{"formula": "Al3 As4 Ga3 P2", "sg": "#1", "xc": "GFN1-xTB (tight binding)", "bulk modulus K [GPa]": 64}
{"formula": "Mo1 S5 Se2 Te1 W3", "sg": "#6", "xc": "GFN1-xTB (tight binding)", "remark": "doubtful: it relaxed to a cell whose proportions differ from the given one's by over 8%", "bulk modulus K [GPa]": 65}
{"formula": "Hf4 Se10 Zr1", "sg": "#12", "xc": "PET-OMAD-S+D3(BJ) (machine-learned potential)", "bulk modulus K [GPa]": 43}
{"formula": "As3 Ga1 In5 N3", "sg": "#157", "xc": "MACE-MPA-0 (machine-learned potential)", "bulk modulus K [GPa]": 73}
{"formula": "Ag2 Cu1 Rh1", "sg": "#65", "xc": "PET-OMat-S (machine-learned potential)", "bulk modulus K [GPa]": 128}
{"formula": "N6 Ti5 Zr1", "sg": "#12", "xc": "PET-MAD-S 1.6 (machine-learned potential)", "bulk modulus K [GPa]": 242}
{"formula": "Cd1 Mg3 S6 Zn2", "sg": "#5", "xc": "DFT (PBEsol)", "bulk modulus K [GPa]": 65}
{"formula": "Mg1 Pb1 Se1 Te1", "sg": "#160", "xc": "DFT-LDA", "bulk modulus K [GPa]": 56}
{"formula": "Hf1 I8 Zr1", "sg": "#3", "xc": "PET-MAD-S 1.6+D3(BJ) (machine-learned potential)", "bulk modulus K [GPa]": 12}
{"formula": "Cd2 Hg1 S8 Zn5", "sg": "#6", "xc": "Stillinger-Weber (force field)", "bulk modulus K [GPa]": 83}
{"formula": "C2 Hf1 Nb1", "sg": "#187", "xc": "SevenNet-l3i5 (machine-learned potential)", "bulk modulus K [GPa]": 290}
{"formula": "In", "sg": "#229", "xc": "DFT-LDA", "bulk modulus K [GPa]": 47, "experiment": "In (I4/mmm): bulk modulus = 41.1 GPa (300 K)"}
{"formula": "SnSiO4", "sg": "P21", "xc": "rigid-ion Morse (force field)", "remark": "doubtful: it relaxed to a cell whose proportions differ from the given one's by over 8%", "bulk modulus K [GPa]": 23}
{"formula": "Pb1 S4 Sn3", "sg": "#221", "xc": "DFT (PBEsol)", "bulk modulus K [GPa]": 63}
{"formula": "S1 Se1 Te4 Zn6", "sg": "#21", "xc": "DFT (PBE)", "bulk modulus K [GPa]": 48}
{"formula": "Nb1 Ta2 Te6", "sg": "#12", "xc": "PET-MAD-S 1.6 (machine-learned potential)", "bulk modulus K [GPa]": 25}
{"formula": "Ce3 O8 Zr1", "sg": "#221", "xc": "DFT (PBEsol)", "bulk modulus K [GPa]": 206}
{"formula": "Ge1 O8 Si1 Sn2", "sg": "#71", "xc": "rigid-ion Morse (force field)", "bulk modulus K [GPa]": 253}
{"formula": "In2 P1 Sb1", "sg": "#156", "xc": "PET-OMAD-S (machine-learned potential)", "bulk modulus K [GPa]": 50}
{"formula": "Ga3Al3As2P4", "sg": "Cm", "xc": "GFN1-xTB (tight binding)", "bulk modulus K [GPa]": 63}
{"formula": "ZrFe6Si3Ge3", "sg": "P3m1", "xc": "MACE-MPA-0 (machine-learned potential)", "remark": "not the ground state", "bulk modulus K [GPa]": 152}
{"formula": "O8 Si3 Sn1", "sg": "#3", "xc": "rigid-ion Morse (force field)", "remark": "doubtful: it relaxed to a cell whose proportions differ from the given one's by over 8%", "bulk modulus K [GPa]": 158}
{"formula": "Ag", "xc": "DFT (PBEsol)", "bulk modulus K [GPa]": 121, "experiment": "bulk modulus = 101 GPa"}
{"formula": "α-cristobalite SiO2", "sg": "P41212", "xc": "DFT (r2SCAN)", "bulk modulus K [GPa]": 15, "experiment": "bulk modulus = 16.4 GPa (α-cristobalite, 298 K, adiabatic, Voigt-Reuss-Hill average)"}
{"formula": "B2 In1 N3", "sg": "#8", "xc": "PET-MAD-S 1.6 (machine-learned potential)", "bulk modulus K [GPa]": 145}
{"formula": "AlIn4Ga3N8", "sg": "P-4", "xc": "MACE-MPA-0 (machine-learned potential)", "bulk modulus K [GPa]": 133}
{"formula": "Ge1 S1 Se1 Sn1", "sg": "#26", "xc": "DFT-LDA", "bulk modulus K [GPa]": 42}
{"formula": "Ga2AlInAs2BiSb", "sg": "Pm", "xc": "PET-MAD-S 1.6 (machine-learned potential)", "bulk modulus K [GPa]": 52}
{"formula": "Al2 B3 In1 N6", "sg": "#157", "xc": "PET-MAD-S 1.6 (machine-learned potential)", "bulk modulus K [GPa]": 236}
{"formula": "Al2 Co1 Mo12 Pt1", "sg": "#202", "xc": "MACE-MPA-0 (machine-learned potential)", "bulk modulus K [GPa]": 250}
{"formula": "D019 Mg3Sn", "xc": "DFT-LDA", "bulk modulus K [GPa]": 47}
{"formula": "In2 Na3 S6 Y1", "sg": "#12", "xc": "PET-OMAD-S (machine-learned potential)", "bulk modulus K [GPa]": 48}